{"formula": "amorphous HfO₂ film surface with an areal OH density of 6.7/nm²", "case": "reaction O-H* + CoCp(CO)2 → O-Co(CO)2* + CpH (CoCp(CO)2 = dicarbonyl(cyclopentadienyl)cobalt), 1.19 nm² cell, gas at 10 Pa", "xc": "transition-state theory on HSE06-D3(BJ)//r2SCAN+rVV10", "remark": "r2SCAN+rVV10 missed its lab check on sticking probabilities; one patch of a glass that a learned potential made; other bonds change too; the saddle may be that of another motion; with estimated vibrations", "log10 of the rate constant from the adsorbed state in s⁻¹ at 250 °C": -6.9}
{"formula": "clean W(110)", "case": "reaction [C2H3O2]* + Hf(MeCp)2Me2 → Me* + [C2H3O2]Hf(MeCp)2Me* (Hf(MeCp)2Me2 = dimethylbis(methylcyclopentadienyl)hafnium) at a full inhibitor layer of acetic acid (bound by AcOH → C2H3O2* + ½ H2; 7.4 per nm²), less one molecule per cell,, 1.48 nm² cell, gas at 10 Pa", "xc": "transition-state theory on r2SCAN+rVV10", "remark": "not checked against measurements; from a constrained structure, not a true saddle; its electronic state is in doubt; with estimated vibrations", "log10 of the prefactor of the reaction from the adsorbed state in s⁻¹ at 250 °C": 11.3, "log10 of the rate constant from the adsorbed state in s⁻¹ at 250 °C": -25.9}
{"formula": "bare TiN(100)", "case": "reaction Mo(CO)6 → Mo(CO)5* + CO* at a full inhibitor layer of iodoethane (bound by EtI → C2H5* + I*; 1.7 per nm²), less one molecule per cell,, 1.78 nm² cell, gas at 10 Pa", "xc": "transition-state theory on r2SCAN+rVV10", "remark": "not checked against measurements; from a constrained structure, not a true saddle; its electronic state is in doubt; the product can fall back, so it assumes a further step that takes 1 s; with estimated vibrations", "log10(r_net / s⁻¹) per site at 150 °C, competing reactions neglected": -3.3, "log10(r_net / s⁻¹) per site at 250 °C, competing reactions neglected": -3.5, "log10(r_net / s⁻¹) per site at 350 °C, competing reactions neglected": -5.3}
{"formula": "bare Cu(111)", "case": "bis(ethylcyclopentadienyl)ruthenium adsorbed on a full inhibitor layer of butylsilane (bound by SiH3(nBu) → SiC4H11* + ½ H2; 6.1 per nm²), less one molecule per cell,, 1.48 nm² cell, gas at 10 Pa", "xc": "transition-state theory on rev-vdW-DF2//r2SCAN+rVV10", "remark": "not checked against measurements; with estimated vibrations", "common logarithm of the fraction of sites occupied by the intact molecule at equilibrium at 250 °C, disregarding reactions": -8.0}
{"formula": "model SiOCH: methylated a-SiO₂, 2.8 Si-CH₃ nm⁻², 1.4 OH nm⁻²", "case": "reaction [C7H17NO2Si]H* + Ru(EtCp)2 → [C7H17NO2Si]Ru(EtCp)* + EtCpH (Ru(EtCp)2 = bis(ethylcyclopentadienyl)ruthenium) at a full inhibitor layer of (3-aminopropyl)triethoxysilane (bound by APTES + H* → SiC7H18NO2* + C2H6O; 0.7 per nm²), 1.45 nm² cell, gas at 10 Pa", "xc": "transition-state theory on HSE06-D3(BJ)//r2SCAN+rVV10", "remark": "not checked against measurements; an unconfirmed saddle; one patch of a glass that a learned potential made; the slab may have a lower form; with estimated vibrations", "Arrhenius activation energy for reaction from the adsorbed state (250 °C) [eV]": 2.41, "log10 of the rate constant from the adsorbed state in s⁻¹ at 250 °C": -10.0, "log10 of the reactive sticking coefficient at 250 °C": -21.7}